1. 3R-molybdenum disulfide, C-on-S substitution, at the 3a Wyckoff position with 3 Mo nearest neighbours, average distance 2.40 Å: DD-RSH-CAM (remark: a further charge may be stable) highest stable charge 0.00 e, lowest stable charge -1 e
2. 2H-MoSe2 (P63/mmc), Mg on Mo's site: r2SCAN+rVV10 with HSE06 band edges highest stable charge 0.00 e, lowest stable charge -2 e
3. zinc-blende InAs (F-43m), Ba on In's site: DD-RSH-CAM (remark: this method missed its lab check) highest stable charge 1 e, lowest stable charge 0.00 e
4. trigonal tellurium (P3121), N interstitial: r2SCAN+rVV10 with HSE06 band edges (remark: a lower state may be missing; this method missed its lab check) highest stable charge 1 e, lowest stable charge -1 e
5. GeSi3 (P-4m2), S on Ge's site, an ordered alloy: r2SCAN with HSE06 band edges (remark: a further charge may be stable; this method missed its lab check) highest stable charge 2 e, lowest stable charge 0.00 e
6. wurtzite cadmium sulfide, Ti-on-Cd substitution: DD-RSH-CAM (remark: this method missed its lab check) highest stable charge 2 e, lowest stable charge 0.00 e
7. La-for-W substitution in a freestanding 2H-phase WSe2 monolayer: HSE06 (remark: a further charge may be stable) highest stable charge 0.00 e, lowest stable charge -2 e
8. cubic aluminum antimonide, Sn-on-Al substitution: DD-RSH-CAM (remark: a lower state may be missing; a further charge may be stable; this method missed its lab check) highest stable charge 1 e, lowest stable charge -1 e
9. zinc-blende indium antimonide (F-43m), As interstitial: HSE06 (remark: a lower state may be missing; this method missed its lab check) highest stable charge 1 e, lowest stable charge 0.00 e
10. B-tantalum pentoxide, Er-on-Ta substitution: DD-RSH-CAM (remark: a further charge may be stable) highest stable charge 0.00 e, lowest stable charge -2 e
11. diamond (carbon), Cu interstitial: DD-RSH-CAM (remark: a lower state may be missing; a further charge may be stable; this method missed its lab check) highest stable charge 1 e, lowest stable charge -2 e
12. diamond-cubic germanium (Fd-3m), Al interstitial: DD-RSH-CAM (remark: a lower state may be missing; this method missed its lab check) highest stable charge 1 e, lowest stable charge 0.00 e
13. rutile tin dioxide (P42/mnm), Ag interstitial: r2SCAN with HSE06 band edges (remark: a lower state may be missing; a further charge may be stable) highest stable charge 3 e, lowest stable charge 0.00 e
14. zinc-blende boron phosphide, Ni interstitial: HSE06 (remark: a lower state may be missing; a further charge may be stable; this method missed its lab check) highest stable charge 1 e, lowest stable charge 0.00 e
15. cubic BAs (F-43m), Ru on B's site: DD-RSH-CAM highest stable charge 1 e, lowest stable charge -1 e
16. zinc-blende Ge0.5Si0.5, Ga-on-Ge substitution: r2SCAN with HSE06 band edges (remark: this method missed its lab check) highest stable charge 0.00 e, lowest stable charge -1 e
17. paratellurite (tellurium dioxide), F interstitial: r2SCAN with HSE06 band edges (remark: a lower state may be missing) highest stable charge 1 e, lowest stable charge -1 e
18. α-silicon nitride, P interstitial: HSE06 (remark: a lower state may be missing; a further charge may be stable; this method missed its lab check) highest stable charge 3 e, lowest stable charge -3 e
19. alpha-SnO (P4/nmm), Sc on Sn's site: r2SCAN+rVV10 with HSE06 band edges (remark: a further charge may be stable; this method missed its lab check) highest stable charge 1 e, lowest stable charge 0.00 e
20. GaAl7N8 (Cm), As on Al's site, an ordered alloy, on the 2a site with 4 N neighbours at a mean 1.90 Å: HSE06 (remark: a further charge may be stable) highest stable charge 2 e, lowest stable charge -2 e
21. rhombohedral germanium telluride, K-on-Ge substitution: r2SCAN+rVV10 with HSE06 band edges (remark: this method missed its lab check) highest stable charge 0.00 e, lowest stable charge -1 e
22. rutile magnesium fluoride (P42/mnm), H-on-F substitution: r2SCAN with HSE06 band edges highest stable charge 2 e, lowest stable charge 0.00 e
23. normal spinel magnesium aluminate, Ba-on-Mg substitution: r2SCAN with HSE06 band edges highest stable charge 1 e, lowest stable charge 0.00 e
24. cubic perovskite strontium titanate, B-on-Sr substitution: HSE06 (remark: this method missed its lab check) highest stable charge 1 e, lowest stable charge 0.00 e
25. rutile germanium dioxide, Na-on-Ge substitution: DD-RSH-CAM (remark: a further charge may be stable) highest stable charge 0.00 e, lowest stable charge -3 e
26. diamond cubic Si (Fd-3m), Pd on Si's site: DD-RSH-CAM (remark: a further charge may be stable) highest stable charge 0.00 e, lowest stable charge -1 e
27. cubic zinc telluride, Au-on-Zn substitution: HSE06 (remark: a further charge may be stable) highest stable charge 0.00 e, lowest stable charge -1 e
28. w-aluminum nitride, Ta interstitial: DD-RSH-CAM (remark: a lower state may be missing; a further charge may be stable; this method missed its lab check) highest stable charge 5 e, lowest stable charge -1 e
29. zinc-blende GaAs (F-43m), Cr on Ga's site: r2SCAN with HSE06 band edges (remark: this method missed its lab check) highest stable charge 1 e, lowest stable charge -1 e
30. rhombohedral bismuth telluride (R-3m), Al interstitial: r2SCAN+rVV10 with HSE06 band edges (remark: a lower state may be missing; this method missed its lab check) highest stable charge 3 e, lowest stable charge 0.00 e
31. h-BN (P63/mmc), Pb on B's site: r2SCAN+rVV10 with HSE06 band edges (remark: this method missed its lab check) highest stable charge 1 e, lowest stable charge -1 e
32. α-aluminum fluoride (R-3c), Mg-on-Al substitution: DD-RSH-CAM (remark: a lower state may be missing; the carriers may be the host's own; a charge may not be stable; a further charge may be stable; this method missed its lab check) highest stable charge 1 e